First-principles data

We ran r2SCAN+rVV10 on WMoS₂Te₂ (P3m1) and found that its calculated widest gap near the Fermi level is 0.492 eV and its calculated gap between filled and empty levels is 0.492 eV.